{"compound": "clean RuAl(110)", "system": "C atom (in C10H9Ru; bonded to H and 2 C, and to Ru of the surface) of reacted RuCp2 (split into C10H9Ru (on Al and Ru) and H (on Ru)), coverage 1.00 per nm²", "method": "r²SCAN on r²SCAN+rVV10 geometries", "remark": "other products may be lower", "ground-state Bader charge of C [e]": -0.11, "q_Bader(C) with the core hole (hole charge included) [e]": -1.15, "adsorbate Bader electron gain in the core-hole state (overstates charge transfer)": 0.89}